Calculated properties

MACE-MPA-0 (machine-learned potential) gives MgNiO2 (P4/mmm) an elastic-constant Debye temperature TD of 723.5 K.

MACE-MPA-0 (machine-learned potential) gives CuIn3Nd (I4mm) an average volume per atom of 23.9 A^3/atom.

AM05 predicts that NNbRu (P4/nmm) has an average volume per atom of 11.7 A^3/atom.

DFT (PBEsol) predicts that In5Al3P4Sb4 (R3m) has an average volume per atom of 27.8 A^3/atom.

DFT (r2SCAN) gives BeO (Fm-3m) a shear modulus (VRH average) of 155.8 GPa, a Young's modulus (Voigt–Reuss–Hill average) of 390.0 GPa, a single-crystal elastic constant C11 of 325.4 GPa, a single-crystal elastic constant C12 of 229.8 GPa and a single-crystal elastic constant C44 of 324.3 GPa. In experiments on BeO (P63mc), the shear modulus is 165 GPa (293 K, polycrystal average from single-crystal data) and the Young's modulus is 352 GPa (fibre, tensile modulus).

DFT (LDA) predicts that ScInSe3 (P21/m) (remark: doubtful: it includes the strain energy of another functional's geometry) has a ΔEf of -1.09 eV per atom.

PET-OMat-S (machine-learned potential) predicts that La4Ni3O10Zn (P-1) has a minimum optical phonon frequency ω_min at the Γ point (imaginary modes negative) of 64.45 cm-1.

PET-OMat-S (machine-learned potential) predicts that Pd2Pt13 (P-1) has a bulk modulus of 237 GPa.